{"formula": "CoNiSi2", "sg": "Pmm2", "case": "-1.5% uniaxial deformation along [001]", "xc": "PBEsol", "lattice constant a [Å]": 2.879, "lattice constant b [Å]": 3.305, "lattice constant c [Å]": 4.635, "density [g/cm³]": 6.543, "mean distance to the nearest neighbour [Å]": 2.311, "shortest distance from Co to its first shell of neighbours [Å]": 2.306}